Computed values

When Al2 Ga2 S5 Se1 [C2] (-0.75% biaxial strain in the (001) plane) is calculated with SCAN, the calculated bandgap is 1.44 eV.

When Sr4PbO5 [I4/mmm] is calculated with SevenNet-l3i5 (machine-learned potential), the formation enthalpy is -2.38 eV/atom.

When Fe1 Ir3 [Pm3̄m] is calculated with r2SCAN+SOC, the magnetic moment is 0.94 μ_B/atom.

When 1T-HfSe₂ is calculated with rev-vdW-DF2, the atomic volume is 24.8 Å³ per atom.

When Cd2 P1 Sb3 Sn2 [C2] is calculated with MACE-MPA-0+D3(BJ) (machine-learned potential), the min. optical phonon freq. at Γ (imag. as negative) is 20.15 1/cm.

When Pb2 S3 Sn1 [Immm] (started as Immm) is calculated with r2SCAN, the ΘD (elastic) is 246.0 K.

When Fe2 Nb3 W1 [P4/mmm] (no spin) is calculated with r2SCAN, the atomic volume is 15.1 Å³ per atom.

When Be5 Cd3 S4 Se4 [P3m1] (at 12 GPa) is calculated with PBEsol, the effective mass of electrons is 0.20 m_0.

We ran WC on O3-NaCoO₂ [R3̄m] (+0.5% uniaxial strain along [1-100]) and found that its strain energy Es is 0.196 meV per atom and its uniaxial normal stress (compression negative) is 1.332 GPa.

When Cs2InBiI6 [R3] is calculated with LDA (remark: doubtful; without LO-TO splitting), the maximum zone-center phonon frequency (no LO-TO splitting) is 117 1/cm.

We ran r2SCAN on C2 Mn1 O6 Pb1 [R3̄m] (remark: doubtful) and found that its hole effective mass (harmonic mean over directions) is 1.665 m_0.

When Ba2 La2 S5 [Ima2] is calculated with PET-OMAD-S (machine-learned potential) (remark: without LO-TO splitting), the maximum zone-center phonon frequency (no LO-TO splitting) is 321 1/cm.